First-principles data

the gas-phase reaction Al(N(CH3)2)(C2H5)2 → Al(N(CH3)2)(C2H5) + C2H5 was studied in optB88-vdW//PBE0-D3(BJ) (remark: not checked against measurements), where its reaction enthalpy ΔrH at T = 298 K equals 299.0 kJ/mol.
Within r2SCAN-D4//ωB97X-D3(BJ), the homogeneous gas reaction in which In(CH3)3 and SiCl4 swap ligands to yield In(CH3)2Cl and SiCl3CH3 (remark: not checked against measurements) is found to have an enthalpy change of the reaction at 298 K of -98.3 kJ/mol.
Within r2SCAN+rVV10//PBE0-D3(BJ), the gas-phase reaction Co(CH2CHCH2)(CO)3 → Co(CO)3 + CH2CHCH2 (remark: not checked against measurements) is found to have a reaction enthalpy ΔrH at T = 298 K of 242.6 kJ/mol.
Within ωB97M-V//PBE0-D3(BJ), the gas-phase reaction Ge2H6 + HF → GeH3F + GeH4 (remark: not checked against measurements) is found to have a reaction enthalpy ΔHr at T = 298 K of -25.3 kJ/mol, a ΔGr at 298 K and 1 bar of -24 kJ/mol, a ΔGr at 500 K and 1 bar of -23 kJ/mol and a ΔGr at 700 K and 1 bar of -21 kJ/mol.
the gas-phase reaction Sn(iPr)(NMe2)3 + HF → SnF(NMe2)3 + C3H8 was studied in r2SCAN-D4//PBE0-D3(BJ) (remark: not checked against measurements), where its reaction enthalpy ΔHr at T = 298 K equals -97.3 kJ/mol.
Within PBE0-D3(BJ)//ωB97X-D3(BJ), the insertion reaction ZnCl2 + SiH2 → Zn(SiH2Cl)Cl in the gas phase is found to have an enthalpy change of the reaction at 298 K of -242.6 kJ/mol.
the gas-phase reaction Pt(Me-amd)2 + H2O → Pt(OH)(Me-amd) + HMe-amd (Me-amd: N,N'-dimethylacetamidinato) was studied in ωB97M(2)//PBE0-D3(BJ) (remark: not checked against measurements), where its reaction enthalpy ΔHr at T = 298 K equals 154.0 kJ/mol.
Within r2SCAN-D4//ωB97X-D3(BJ), the homogeneous gas reaction in which Al(CH3)2Cl and AlI3 swap ligands to yield Al(CH3)2I and AlClI2 (remark: not checked against measurements) is found to have an enthalpy change of the reaction at 298 K of 2.6 kJ/mol.